Computed values

When Pb5HfV4O15 in Pmm2 is calculated with PBE+U, the average volume per atom is 14.6 Å^3/atom.